Calculated properties

Q: What does ωB97M-V//ωB97X-D3(BJ) give for the protonolysis reaction SiH2I2(g) + PH3(g) → PH2SiH2I(g) + HI(g)?
A: The heat of reaction ΔH at 298 K is 54.1 kJ mol⁻¹, the ΔG_rxn (100 °C, 1 bar) is 53.1 kJ mol⁻¹, the ΔG_rxn (200 °C, 1 bar) is 52.5 kJ mol⁻¹, the ΔG_rxn (300 °C, 1 bar) is 51.7 kJ mol⁻¹ and the ΔG_rxn (400 °C, 1 bar) is 50.7 kJ mol⁻¹.

Q: What does r²SCAN-D4//ωB97X-D3(BJ) give for the metathesis reaction Ta(CH3)2Cl3 + Al(CH3)3 → Ta(CH3)3Cl2 + Al(CH3)2Cl in the gas phase (remark: not checked against measurements)?
A: The heat of reaction ΔH at 298 K is -17.7 kJ mol⁻¹.

Task: estimate the PBE0-D3(BJ)//ωB97X-D3(BJ) result for the protonolysis reaction NiClI(g) + HI(g) → NiI2(g) + HCl(g) (remark: the same calculation in ωB97M-V missed its lab check on transition metals' reaction enthalpies).
Answer: heat of reaction ΔH at 298 K -23.0 kJ mol⁻¹

Q: What does PW6B95-D3(BJ)//ωB97X-D3(BJ) give for the formation of Si(OCH2)(OCH3)3 and HF from Si(OCH3)4 and a free F atom via gas-phase abstraction?
A: The heat of reaction ΔH at 298 K is -158.1 kJ mol⁻¹.

Q: What does CCSD(T)//ωB97X-D3(BJ) give for the protonolysis reaction Ti(CH3)Cl3(g) + HCOOH(g) → Ti(HCOO)Cl3(g) + CH4(g) (remark: the same calculation in ωB97M-V missed its lab check on transition metals' reaction enthalpies)?
A: The heat of reaction ΔH at 298 K is -140.3 kJ mol⁻¹.

Q: What does PBE0-D3(BJ)//ωB97X-D3(BJ) (ωB97X-V for some structures) give for the abstraction reaction Ni(dmap)2 + CH3 -> Ni(CH3N(CH3)CHCH(CH3)O)(dmap) + CH4 (gas phase) (dmap: 1-dimethylamino-2-propoxide) (remark: the same calculation in ωB97M-V missed its lab check on transition metals' reaction enthalpies; spin-contaminated)?
A: The heat of reaction ΔH at 298 K is -67.7 kJ mol⁻¹.

Task: estimate the PBE0-D3(BJ)//ωB97X-D3(BJ) result for the protonolysis reaction MoO2(OH)Cl(g) + H2O(g) → MoO2(OH)2(g) + HCl(g) (remark: the same calculation in ωB97M-V missed its lab check on transition metals' reaction enthalpies).
Answer: heat of reaction ΔH at 298 K 27.6 kJ mol⁻¹

Q: What does ωB97M-V//ωB97X-D3(BJ) give for the gas-phase abstraction reaction of B(CH3)3 with CF3 to give B(CH2)(CH3)2 and CHF3?
A: The heat of reaction ΔH at 298 K is -44.4 kJ mol⁻¹, the ΔG_rxn (100 °C, 1 bar) is -45.9 kJ mol⁻¹, the ΔG_rxn (200 °C, 1 bar) is -46.8 kJ mol⁻¹, the ΔG_rxn (300 °C, 1 bar) is -47.8 kJ mol⁻¹ and the ΔG_rxn (400 °C, 1 bar) is -48.9 kJ mol⁻¹.

Task: estimate the PBE0-D3(BJ)//ωB97X-D3(BJ) result for gas-phase oxidative addition of CH3OH at Ir(hfac)(CO)2 to form IrH(CH3O)(hfac)(CO)2 (hfac: hexafluoroacetylacetonate) (remark: the same calculation in ωB97M-V missed its lab check on transition metals' reaction enthalpies).
Answer: heat of reaction ΔH at 298 K 33.7 kJ mol⁻¹

Q: What does r²SCAN-D4//ωB97X-D3(BJ) give for the metathesis reaction AlH(CH3)2 + SiCl(CH3)3 → AlH(CH3)Cl + Si(CH3)4 in the gas phase (remark: not checked against measurements)?
A: The heat of reaction ΔH at 298 K is -56.4 kJ mol⁻¹.

Task: estimate the r²SCAN-D4//ωB97X-D3(BJ) result for the metathesis reaction TiH3F + AlH3 → TiH4 + AlH2F in the gas phase (remark: not checked against measurements).
Answer: heat of reaction ΔH at 298 K 65.5 kJ mol⁻¹

Q: What does PBE0-D3(BJ)//ωB97X-D3(BJ) give for the protonolysis reaction Si(OCH3)4(g) + CH3SH(g) → Si(OCH3)3(SCH3)(g) + CH3OH(g)?
A: The heat of reaction ΔH at 298 K is 48.0 kJ mol⁻¹.

Task: estimate the PW6B95-D3(BJ)//ωB97X-D3(BJ) result for the protonolysis reaction NbHF4(g) + H2(g) → NbH2F3(g) + HF(g) (remark: the same calculation in ωB97M-V missed its lab check on transition metals' reaction enthalpies).
Answer: heat of reaction ΔH at 298 K 162.4 kJ mol⁻¹

Q: What does ωB97M-V//ωB97X-D3(BJ) give for the metathesis reaction WBr5 + BCl3 → WBr4Cl + BBrCl2 in the gas phase (remark: not checked against measurements; strong spin-orbit coupling is left out)?
A: The heat of reaction ΔH at 298 K is 11.0 kJ mol⁻¹, the ΔG_rxn (100 °C, 1 bar) is 6.6 kJ mol⁻¹, the ΔG_rxn (200 °C, 1 bar) is 5.2 kJ mol⁻¹, the ΔG_rxn (300 °C, 1 bar) is 3.8 kJ mol⁻¹ and the ΔG_rxn (400 °C, 1 bar) is 2.3 kJ mol⁻¹.

Q: What does ωB97M-V//ωB97X-D3(BJ) give for the gas-phase protolysis RuCp2 + CH3C(O)OH → Ru(CH3C(O)O)Cp + CpH (remark: this method missed its lab check on transition metals' reaction enthalpies)?
A: The heat of reaction ΔH at 298 K is 190.9 kJ mol⁻¹, the ΔG_rxn (100 °C, 1 bar) is 171.7 kJ mol⁻¹, the ΔG_rxn (200 °C, 1 bar) is 167.4 kJ mol⁻¹, the ΔG_rxn (300 °C, 1 bar) is 163.3 kJ mol⁻¹ and the ΔG_rxn (400 °C, 1 bar) is 159.4 kJ mol⁻¹.

Task: estimate the PW6B95-D3(BJ)//ωB97X-D3(BJ) result for the gas-phase addition Mo((CH3)3CN)2Cl2 + SiH2Cl2 → Mo(SiH2ClNC(CH3)3)((CH3)3CN)Cl3 (remark: not checked against measurements).
Answer: heat of reaction ΔH at 298 K -42.2 kJ mol⁻¹

Task: estimate the PBE0-D3(BJ)//ωB97X-D3(BJ) result for the gas-phase oxidative addition Rh(EtCp) + HBr → RhH(EtCp)Br (remark: the same calculation in ωB97M-V missed its lab check on transition metals' reaction enthalpies).
Answer: heat of reaction ΔH at 298 K -225.8 kJ mol⁻¹

Task: estimate the CCSD(T)//ωB97X-D3(BJ) result for the protonolysis reaction IrF5I(g) + HI(g) → IrF4I2(g) + HF(g) (remark: the same calculation in ωB97M-V missed its lab check on transition metals' reaction enthalpies; a species has a lower, rearranged form; strong spin-orbit coupling is left out).
Answer: heat of reaction ΔH at 298 K -101.1 kJ mol⁻¹

Task: estimate the CCSD(T)//PBE0-D3(BJ) result for the gas-phase reaction RuI3 + NH3 → RuI2(NH2) + HI (remark: not checked against measurements; the program warned about an electronic state).
Answer: heat of reaction at 298 K (ΔH, negative if exothermic) 81.2 kJ mol⁻¹

Q: What does CCSD(T)//ωB97X-D3(BJ) give for the bimolecular gas-phase insertion step GeH2 + WF6 → W(GeH2F)F5 (remark: the same calculation in ωB97M-V missed its lab check on transition metals' reaction enthalpies)?
A: The heat of reaction ΔH at 298 K is -71.0 kJ mol⁻¹.

Task: estimate the r²SCAN-D4//ωB97X-D3(BJ) result for the gas-phase ligand exchange TiH2I2 + AlH3 → TiH3I + AlH2I (remark: not checked against measurements).
Answer: heat of reaction ΔH at 298 K 52.1 kJ mol⁻¹

Task: estimate the PW6B95-D3(BJ)//ωB97X-D3(BJ) result for the gas-phase protolysis MoO2Cl2 + CH3SH → MoO2(CH3S)Cl + HCl (remark: the same calculation in ωB97M-V missed its lab check on transition metals' reaction enthalpies).
Answer: heat of reaction ΔH at 298 K 17.0 kJ mol⁻¹